Tb2Cr2C3 [C2/m] by r2SCAN => terbium 5d occupation number per atom 2.0, chromium 3d occupation number per atom 5.0, chromium 3d band centre (filled states only, Fermi level at zero) -2.75 eV, carbon 2p occupation number per atom 3.2, carbon 2p band centre (filled states only, Fermi level at zero) -3.57 eV
AgNi(SO4)2 [C2/m] by r2SCAN+U shifted to the HSE06 gap => static refractive index n(0) 2.11, ion-clamped dielectric constant 4.45, refractive index at a wavelength of 589 nm 2.05, double refraction at long wavelengths 0.386, birefringence at a wavelength of 589 nm 1.203, E_onset (direct absorption, α = 1/μm) 1.50 eV
Ca3EuPt2Si6 [P6/mmm] by r2SCAN => europium 5d occupation number per atom 2.0, europium 5d band centre (filled states only, Fermi level at zero) -3.27 eV, europium 4f occupation number per atom 6.7, europium 4f band centre (filled states only, Fermi level at zero) -0.37 eV, platinum 5d occupation number per atom 9.2, platinum 5d band centre (filled states only, Fermi level at zero) -3.57 eV
CsU(PO4)2 [C2/m] by r2SCAN+U shifted to the HSE06 gap => n (λ = 589 nm, E at 26° to a) 1.69, real part of the refractive index for E ∥ b at 589 nm 1.70, refractive index at 23° from [001] at a wavelength of 589 nm 1.71
Pd2CuZn3Ga3 [P-62m] by r2SCAN => width of the hyperbolic region 0.00 eV, interband ε2 averaged over 800–2500 nm 50
Y4PSe3 [I4/mmm] by r2SCAN => C11 211 GPa, C12 25.7 GPa, C13 26.1 GPa, C33 180 GPa, C44 30.6 GPa, C66 30.7 GPa
Hf2Ti [Pnma] by r2SCAN => density of states at the Fermi level with spin-orbit coupling 0.83 per eV per atom, spin-orbit-corrected cohesive energy E_coh 5.55 eV atom⁻¹
Mg2Rh9Ir [P4/mmm] by r2SCAN => average volume of magnesium atoms by Bader partitioning 4.9 Å³, average volume of rhodium atoms by Bader partitioning 16.0 Å³, average volume of iridium atoms by Bader partitioning 15.0 Å³
C14H13BrN2OS [P-1] by r2SCAN+rVV10 shifted to the HSE06 gap => refractive index at 39° from [001] at a wavelength of 589 nm 1.76, refractive index at 589 nm for light polarized at 49° to b 1.83, n (λ = 589 nm, E at 20° to a) 2.11
LuGa3 [Pm-3m] by r2SCAN => NN Lu–Ga separation 2.94 Å
ordered LiI0.25Cl0.75 [Pmn21] by r2SCAN => hole effective mass along [100] 1.3 mₑ, c-axis hole mass mh,c 13 mₑ, effective hole mass parallel to b 17 mₑ
LiRhP [P4/nmm] by r2SCAN => lithium electric field gradient (Vzz) -0.09 ×10²¹ V/m², (Vxx − Vyy)/Vzz at the Li site 0.00, Li quadrupolar coupling constant CQ (absolute value) 0.083 MHz, highest-frequency Li NQR line 0.042 MHz, rhodium electric field gradient (Vzz) 2.47 ×10²¹ V/m², (Vxx − Vyy)/Vzz at the Rh site 0.00
Fr3Rb2AuSb2 [R-3m] by r2SCAN+rVV10 => rubidium electric field gradient (Vzz) 2.87 ×10²¹ V/m², (Vxx − Vyy)/Vzz at the Rb site 0.00, Rb quadrupolar coupling constant CQ (absolute value) 9.28 MHz, highest-frequency Rb NQR line 4.64 MHz, antimony electric field gradient (Vzz) 13.3 ×10²¹ V/m², (Vxx − Vyy)/Vzz at the Sb site 0.00
AuAsTe [P-1] by r2SCAN+rVV10 => C_abs/V of a small sphere in water (400–700 nm) 13 μm²/μm³, C_abs/V of a small sphere in water (700–1350 nm) 4.2 μm²/μm³
FeOCl-type titanium nitride bromide by r2SCAN+rVV10 shifted to the HSE06 gap => calculated absorption onset energy minus bandgap 0.00 eV, E_onset (direct absorption, α = 10/μm) 3.13 eV, optical absorption coefficient for vertical transitions at a wavelength of 589 nm 5.9 per μm, ideal solar cell efficiency η (thickness L = 0.5 μm, direct absorption) 30.4 %
V2PtGe [P4/mmm] by r2SCAN => interband ε2 averaged over 800–2500 nm 34
potassium fluorogermanate (K2GeF6) [P63mc] by r2SCAN => average volume of potassium atoms by Bader partitioning 18.5 Å³, average volume of germanium atoms by Bader partitioning 5.4 Å³, average volume of fluorine atoms by Bader partitioning 14.6 Å³
CaRh4Ga2Si [R-3m] by HSE06 => calculated bandgap energy 0.0 eV
Tl2BiAsTe4 [P2/m] by r2SCAN+rVV10 => m*_DOS (electrons) 0.12 mₑ, conduction-band effective DOS at 300 K 1.1e+18 cm⁻³, energy difference between the first and second conduction bands 0.13 eV, hole effective mass mp* 0.17 mₑ, density-of-states mass md* for holes 0.42 mₑ, 300 K effective density of valence-band states NV 6.7e+18 cm⁻³
CaRu2Ga2B [P4/mmm] by r2SCAN => ρ × λ (worst axis) 18.0 ×10⁻¹⁶ Ω m²
Au2In [Cmc21] by r2SCAN => indium electric field gradient (Vzz) -7.46 ×10²¹ V/m², (Vxx − Vyy)/Vzz at the In site 0.49, In quadrupolar coupling constant CQ (absolute value) 139 MHz, highest-frequency In NQR line 22.8 MHz
MgCdBr4 [R-3m] by r2SCAN+rVV10 => V/N 28 Å3/atom
Hf6N5 [C2/m] by r2SCAN => bare conduction-electron plasma energy Ep 4.05 eV, lowest bare plasma energy over all polarisations 3.54 eV, ħω of the lowest plasmon 19.20 eV, −ε′/ε″ (633 nm) 0.38, solar absorptance of an opaque sample 35 %, luminous transmittance of a 10 nm thick film 19 %
Cs3Mo2Br9 [P63/mmc] by r2SCAN+U+rVV10 => average partial charge on cesium by Bader partitioning 0.86 e, average partial charge on molybdenum by Bader partitioning 1.50 e, average partial charge on bromine by Bader partitioning -0.62 e